Simulation summary

compound  symmetry  functional  remark  result
Ca2PdF6  P42/mnm, no. 136  HSE06 hybrid DFT  -  calculated Eg (direct) 4.28 eV
Na2Ti(PO4)2  P-3  r2SCAN meta-GGA  -  electron effective mass 8.10 m₀
CaGe4O9  C2, no. 5  r2SCAN shifted to the HSE06 gap  -  principal refractive index at 589 nm (10° from a) 1.78; b-axis refractive index at 589 nm 1.79; RI at 589 nm (close to the ab-plane normal) 1.80
Ca2Mn2Ge2N  C2/m  r2SCAN meta-GGA  -  electric field gradient (EFG) Vzz at nitrogen nuclei -1.30 ×10²¹ V/m²; quadrupole asymmetry parameter for nitrogen 0.67; absolute value of the nuclear quadrupole coupling constant of nitrogen 0.643 MHz; highest N NQR frequency 0.591 MHz
AlCr2Te4  Fd-3m, no. 227  r2SCAN+rVV10  -  minimum Al–Te interatomic distance 2.65 Å; minimum Cr–Te interatomic distance 2.77 Å
Hf4AgZn  P4/mmm  r2SCAN meta-GGA  metallic, and in good metals electrons carry most of the heat  κe (Wiedemann–Franz, 300 K) 18 W/m-K; K/G 1.85; longitudinal elastic wave velocity (vl) 4.09 km s⁻¹; transverse sound velocity 2.29 km s⁻¹; mean sound speed 2.55 km s⁻¹; Debye temperature TD 279 K; κph,min 0.65 W/m-K
Y4PTe3  Cmmm, no. 65  r2SCAN+rVV10  -  electric field gradient (EFG) Vzz at phosphorus nuclei -0.58 ×10²¹ V/m²; quadrupole asymmetry parameter for phosphorus 0.61
BeCN2  I-4m2, no. 119  r2SCAN shifted to the HSE06 gap  -  refractive index n (λ → ∞) 1.92; high-frequency relative permittivity 3.69; n at 589 nm 1.95; zero-frequency electronic birefringence Δn(0) 0.771; optical birefringence at 589 nm 0.826; direct absorption onset at α = 1 μm⁻¹ 5.99 eV
Cu2PtS4  Imma, no. 74  r2SCAN meta-GGA  -  mean atoms-in-molecules (AIM) basin volume for Cu 12.0 Å3; mean atoms-in-molecules (AIM) basin volume for Pt 15.4 Å3; mean atoms-in-molecules (AIM) basin volume for S 20.2 Å3
C24H26CuO4  P-1  r2SCAN+rVV10  -  minimum H–C interatomic distance 1.08 Å; minimum C–O interatomic distance 1.27 Å; first-neighbor distance r(C–C) 1.39 Å; minimum Cu–O interatomic distance 1.90 Å
C19H17NO2  P-1  r2SCAN+rVV10  -  mean atoms-in-molecules (AIM) basin volume for C 9.3 Å3; mean atoms-in-molecules (AIM) basin volume for H 6.5 Å3; mean atoms-in-molecules (AIM) basin volume for O 18.4 Å3; mean atoms-in-molecules (AIM) basin volume for N 11.5 Å3
Au4Zn3  I4/mmm, no. 139  r2SCAN meta-GGA  -  formation energy per atom -0.17 eV per atom